Calculated properties

HSE06 hybrid DFT run on C3 Hf2 Mo2 (C2/m) (remark: doubtful: it includes the strain energy of another functional's geometry) finished: ΔH_f = -0.64 eV atom⁻¹
r2SCAN meta-GGA run on TiFe2Rh (F-43m) (remark: doubtful: it includes the strain energy of another functional's geometry) finished: ΔH_f = -0.34 eV atom⁻¹
PET-OMat-S (machine-learned potential) run on W2VSe6 (Cm) (remark: doubtful: it includes the strain energy of another functional's geometry) finished: ΔH_f = -0.60 eV atom⁻¹
TM run on Mo1 O6 Te1 Zn1 (P21212) (remark: doubtful: it includes the strain energy of another functional's geometry) finished: ΔH_f = -1.60 eV atom⁻¹